DFT results

SrZrGe2O7 in C2 by r2SCAN shifted to the HSE06 gap -> RI at 589 nm (14° from the c axis) 1.80, nb(589 nm) 1.82, RI at 589 nm (vibration direction 24° from a) 1.84
C28H18Cl6 in P-1, no. 2 by r2SCAN+rVV10 -> mean Bader atomic volume of carbon 10.4 Å3, mean Bader atomic volume of hydrogen 6.4 Å3, mean Bader atomic volume of chlorine 30.2 Å3
TlCdEu2 in Fm-3m, no. 225 by r2SCAN meta-GGA -> Fermi-level DOS including spin-orbit effects 0.82 per eV per atom
CoPaTe2 in R3m by r2SCAN+rVV10 shifted to the HSE06 gap -> long-wavelength refractive index 3.65, optical dielectric constant 13.4, refractive index at a wavelength of 589 nm 3.85, birefringence Δn at long wavelengths 0.679, birefringence (λ = 589 nm) 0.871, direct absorption onset at α = 1 μm⁻¹ 1.18 eV